trigonal NbMoSiC3 (P3m1, no. 156) (ordered, space group P3m1, 21% unlike pairs) was studied in HSE (remark: doubtful: it includes the strain energy of another functional's geometry), where its energy relative to the P3m1 order with 14% unlike pairs equals 19.77 meV/atom.